formula & system & theory & remark & E_B(Hf 4f7/2) (adsorbate-free surface E_vac = 0, calibrated to one experimental line) [eV] \\
\hline
amorphous HfO2 with a surface OH density of 6.7 nm⁻² & Hf atom (bonded to 3 N and 5 C, and to O of the surface) of intact adsorbed HfCp(NMe2)3, adsorption density 0.84 nm⁻² & HSE06 ΔSCF on r2SCAN+rVV10 geometries & its lab check passed, but had no case like this; one small patch, and a learned potential made the glass; its calibration, in a metal, may not carry over; at best metastable, as a reacted form is lower; a bond of the surface opens; less sure for a transition metal in a compound & 20.62 \\